Mg5Pb [No. 189], Mg-site In (In_Mg) (next to 10 Mg and 2 Pb), 1 in 30
functional: DFT-PBEsol
remark: doubtful
substitutional energy: -0.2 eV

In2AlN3 [No. 36], (100)-oriented surface, 10.2 Å film
functional: PW91
ionization energy: 5.1 eV

Ti3Nb3Al2C4 [No. 164]
functional: DFT-PBE
electronic density of states near the Fermi level (within about 0.4 eV): 0.317 states/eV per atom

ZrGeTe4 [No. 36], (110)-oriented surface, 3.8 Å film
functional: HSE06@PBE
ionization energy: 5.4 eV

CoPdAs [Pnma]
functional: PET-OMat-S (machine-learned potential)
lowest zone-center optical phonon frequency (negative if imaginary): 86.74 cm-1

LaYSc2O6 [No. 8], (010)-oriented surface, 6.9 Å film
functional: SevenNet-l3i5 (machine-learned potential)
surface energy γ: 1.0 J m⁻²

LiGdAg2 [No. 123]
functional: LAK
remark: doubtful: the cell and its end members may not have kept one structure
enthalpy of mixing ΔH_mix from the Pm-3m end members GdAg and LiAg: 77.86 meV/atom

YAl2N3 [No. 36], (110)-oriented surface, 5.0 Å film
functional: MACE-MPA-0 (machine-learned potential)
surface energy γ: 1.3 J m⁻²

InAlS3 [No. 194], neutral Li at an interstitial site (Li_i), 30-atom cell, from the pure elements
functional: DFT-PBE
remark: doubtful: it includes the strain energy of another functional's geometry
formation energy: -0.1 eV

CSi3 [No. 115], neutral antisite Si on the C sublattice (Si_C), 32-atom cell
functional: GFN1-xTB (tight binding)
electronic density of states near the Fermi level (within about 0.4 eV): 0.107 states/eV per atom

LiFeP [P4/nmm]
functional: SCAN
calculated band gap E_g: 0.0 eV

ω-Ti
functional: DFT (LDA)
electronic density of states near the Fermi level (within about 0.2 eV): 0.996 states/eV per atom
Fermi-surface average of v_F: 2.203 10⁵ m/s

Pt4SeS3Te4, two-dimensional crystal
functional: GLLB-SC
CBM effective mass: 1.12 m_0

fluorite-type CoSi2
functional: DFT-PBE
electronic density of states near the Fermi level (within about 0.2 eV): 0.354 states/eV per atom
Fermi-surface average of v_F: 7.316 10⁵ m/s

WN [No. 186], (10-10)-oriented surface, 5.0 Å film
functional: DFT-PBE
electron work function: 5.1 eV
measured: WN (phase not stated): work function 5 eV (capacitor top electrode material)

VNbO4 [Imm2], (100) surface, 5.9 Å film
functional: DFT-PBEsol
electron work function: 4.2 eV

wurtzite SiC
functional: DFT-HSE06
calculated minimum direct band gap: 5.057 eV
measured: SiC (3C, F-43m): smallest direct gap 6.0 eV (298 K)

wurtzite GaN [P63mc], (10-10) surface, 11.0 Å film
functional: PBEsol+D3
ionization energy: 5.9 eV
measured: GaN (P63mc): ionisation energy 7.5 eV (p-type; sum of electron affinity and band gap)

CrMoN2 [P-3m1]
functional: DFT-PBE
electronic density of states near the Fermi level (within about 0.4 eV): 0.678 states/eV per atom

ordered In0.5Ga0.5Sb [No. 8], (010)-oriented surface, 11.4 Å film
functional: DFT-PBEsol
surface energy γ: 0.4 J m⁻²

diamond cubic Si [No. 227], (110)-oriented surface, 3.8 Å film, hydrogen-capped
functional: DFT-PBEsol
CBM depth below vacuum: 3.0 eV

HfB2, (11-20) film, about 8 Å thick, with Lu for the outermost Hf
functional: DFT-r2SCAN
electronic density of states near the Fermi level (within about 0.2 eV): 0.308 states/eV per atom

TiMoN2 [No. 187]
functional: DFT-PBEsol
electronic density of states near the Fermi level (within about 0.2 eV): 0.343 states/eV per atom
Fermi-surface average of v_F: 2.081 10⁵ m/s
G_Hill: 227.2 GPa
aggregate Young's modulus Y (VRH): 554.8 GPa
stiffness matrix element C11: 613.8 GPa
stiffness matrix element C12: 205.0 GPa

HfSiC2 [No. 186], (11-20)-oriented surface, 8.4 Å film
functional: HSE06@PBE
calculated minimum direct band gap: 1.256 eV

PbBr2 [No. 164], two-dimensional crystal, 3 layers
functional: DFT (LDA)
calculated minimum direct band gap: 2.443 eV
measured: bulk PbBr2 (Pnma): band gap 4.23 eV (from exciton spectrum)

ordered Sn0.75Ge0.25O2 [No. 47], neutral O vacancy defect (Vac_O) (site 4 of 4), 24-atom cell, from the pure elements
functional: r²SCAN+rVV10
remark: doubtful: it includes the strain energy of another functional's geometry
formation energy: 4.6 eV

In5GaAs6 [No. 38], neutral In vacancy defect (Vac_In) (next to 6 As, 1 Ga and 1 In), 24-atom cell, from the pure elements
functional: DFT-PBEsol
formation energy: 0.9 eV

ordered In0.375Ga0.125Al0.5 [No. 6]
functional: DFT (LDA)
remark: doubtful: it includes the strain energy of another functional's geometry
E_form: 0.1 eV/atom

w-BN, (11-20)-oriented surface, 6.4 Å film
functional: DFT-PBE
remark: doubtful: it includes the strain energy of another functional's geometry
surface energy γ: 2.2 J m⁻²

BAl3P2As2 [No. 156], neutral antisite P on the Al sublattice (P_Al) (next to 4 As), 32-atom cell
functional: DFT-r2SCAN
mean outward displacement of first-shell atoms from the defect site: 0.043 Å
greatest distance moved by any host atom: 0.057 Å

Li4Fe4S4Te3Se [No. 156]
functional: SevenNet-0 (machine-learned potential)
frequency of the highest optical mode at Γ in the computed cell: 425.7 cm-1
enthalpy of mixing ΔH_mix from the P3m1 end members LiFeSSe and LiFeSTe: 5.425 meV/atom

Te3CrO12 [No. 25]
functional: DFT-PBE
remark: doubtful
mass density: 4.739 g/cm^3
mean NN distance: 1.849 Å
a-axis lattice constant: 5.341 Å
unit-cell parameter b: 10.64 Å
c-axis length: 3.862 Å
mean interatomic distance between tellurium and its 5 nearest neighbouring atoms: 1.923 Å